Calculated properties

reaction of adsorbed hfac with adsorbed HCOOH to give adsorbed Hhfac and adsorbed HCOO on Ir(211), Hhfac: hexafluoroacetylacetone (enol), hfac: hexafluoroacetylacetonate; harmonic transition-state theory on optB88-vdW//rev-vdW-DF2 (remark: the same calculation in rev-vdW-DF2 missed its lab check on barriers); log10 of the site-normalized forward rate constant in s⁻¹ at unit coverages, 200 °C 8.0; log10 of the site-normalized forward rate constant in s⁻¹ at unit coverages, 300 °C 8.7; log10 of the site-normalized forward rate constant in s⁻¹ at unit coverages, 400 °C 9.1; log10 of the reverse rate coefficient in s⁻¹ per surface site at 300 °C, for unit coverages of the reacting species 3.1
hexagonal SiC (4H, P6₃mc) with 1.3×10²¹ Sn atoms/cm³ occupying 2.78% of the C positions, neutral dopant in a periodic supercell, hexagonal site with 4 Si neighbors, undoped r2SCAN lattice parameters, 3m site symmetry, without SOC; r2SCAN (remark: not checked against measurements; another form is close in energy, and other methods may prefer it); number of free charge carriers in the host bands per impurity atom 0.00
wurtzite GaN with 16.7% In on the cation sublattice, (0001) film, -2% biaxial strain, one Ga₄₀In₈N₄₈ SQS, single-domain; r2SCAN (remark: not checked against measurements); piezoelectric coefficient e33 0.60 C/m2; piezoelectric coefficient e31 -0.64 C/m2; piezoelectric coefficient e15 -0.42 C/m2; effective e31 of a clamped film -0.80 C/m2
θ-copper dialuminide; optB88-vdW//rev-vdW-DF2 (remark: not checked against measurements); ΔGf(200 °C), harmonic approximation -0.167 eV/atom; ΔGf(300 °C), harmonic approximation -0.167 eV/atom; ΔGf(400 °C), harmonic approximation -0.166 eV/atom
gaseous WOF; PBE0-D3(BJ); μ 1.53 D; E(HOMO) -7.09 eV; theoretical HOMO-LUMO gap 3.90 eV; zero-point correction 11.0 kJ mol⁻¹; Sm° (T = 298 K) 297 J/(mol K)
W–Pb pair (neutral atoms, isolated), ΔE = E_pair − ΣE_atom, lowest electronic state identified; scalar-relativistic LDA (remark: not checked against measurements; lacks spin-orbit coupling, which matters here); interaction potential at an internuclear distance of 2 Å 1.704 eV; interaction potential at an internuclear distance of 2.2 Å -1.525 eV; interaction potential at an internuclear distance of 2.4 Å -2.850 eV; interaction potential at an internuclear distance of 2.6 Å -3.195 eV
adsorbed CH₃CHO on Al-terminated RuAl(100); rev-vdW-DF2 (remark: this method missed its lab check on binding energies); harmonic Gibbs free energy of adsorption at 10 Pa and 200 °C -0.36 eV; harmonic Gibbs free energy of adsorption at 10 Pa and 300 °C -0.09 eV; harmonic Gibbs free energy of adsorption at 10 Pa and 400 °C 0.18 eV
OH-terminated amorphous SiO₂ (4.1 OH nm⁻²), Si atom (in a molecule with no bond to the surface; bonded to N and 3 C) of intact adsorbed SiMe3(NMe2), at a coverage of 0.69/nm²; PBEsol ΔSCF on r2SCAN+rVV10 geometries (remark: not checked against measurements; one small patch, and a learned potential made the glass; the surface is metastable, as it has a lower form); Si 2p3/2 CLS (reference: Si bonded to N and 3 C in SiMe3(NMe2) vapor) 0.09 eV
supported Mo_2 cluster on hydroxylated α-Al₂O₃(0001) at a bridging-OH density of 15.3 nm⁻², most stable configuration found, no reaction with the surface; rev-vdW-DF2 (remark: the same calculation in r2SCAN+rVV10 missed its lab check); excess energy per atom relative to the bulk metal 3.91 eV; binding energy per atom relative to free atoms (positive = bound) 2.85 eV
breakup of free GeF₄(OH₂)⁻ (a cluster of weakly interacting fragments) into the GeF₄⁻ anion and neutral H₂O; ωB97M-V//ωB97X-D3(BJ) (remark: not checked against measurements); dissociation energy (T = 0 K) 0.48 eV
Ru(0001) (clean surface), HfCl4 adsorbed on a full inhibitor layer of ethanethiol (bound by EtSH → C2H5S* + ½ H2; 6.3 per nm²), 1.57 nm² periodic slab model; transition-state theory on optB88-vdW//r2SCAN+rVV10 (remark: not checked against measurements; with estimated vibrations); log10 of the first-order rate constant for molecular desorption in s⁻¹ at 150 °C 12.7
Ga-P bond-breaking step in wet etching of GaP (modeled by the Ga(OH)₂(H₂O)-PH₂ cluster) by liquid water, hydrolysis pathway, in pure water, 6 extra water molecules treated explicitly; PBE0-D3(BJ)/SMD//B3LYP-D4 (remark: this method missed its lab check; the metal has fewer neighbors than in many solids, so may react far more easily than its film; the metal may hold too few waters; ωB97M-V's barriers on metals are below measured ones); activation free energy at 25 °C (largest rise from the reactants or any earlier minimum) 55.0 kJ mol⁻¹; log₁₀(k_TST/s⁻¹) per bond (pure H₂O, 25 °C) 3.2
gaseous HfCl2(SMe), name: dichloro(methanethiolato)hafnium; ωB97M-V//ωB97X-D3(BJ) (remark: not checked against measurements); adiabatic IE with rearrangement upon ionization 7.16 eV
bare NiSi(010), in the setting Pnma, whose b is the shortest axis, O atom (bonded to H and C, and to Ni of the surface) of intact adsorbed CF3COOH, coverage 0.89 per nm²; r2SCAN+rVV10 (remark: the thin slab distorts; the surface is metastable, as it has a lower form; at best metastable, as a reacted form is lower); bond length d(O-H) 0.97 Å; bond length d(O-C) 1.45 Å; adsorbate–substrate bond distance d(O–Ni) 2.12 Å; z coordinate relative to the highest non-hydrogen atom of the slab without adsorbate 1.9 Å
ZrO2/SiO2 on Si(001), mean line of the regular Zr atoms inside the amorphous ZrO2 in a stack; r2SCAN ΔSCF on HSE06 geometries (remark: one small model of the interface); difference of the Zr 3d binding energy from that of gaseous ZrF4 (the solid's counted from the valence band maximum of Si, and the gas's from the vacuum level) -8.44 eV
Cl occupying the oxygen site in amorphous 2:1:2 In-Ga-Zn oxide, host O site with Zn/Ga/In/In neighbours originally at 1.88/2.07/2.16/2.34 Å; r2SCAN (remark: a learned potential made the glass; not checked against measurements; one site in one model; in a larger cell the conduction band may take its electrons); (-/+) CTL below the CBM -0.85 eV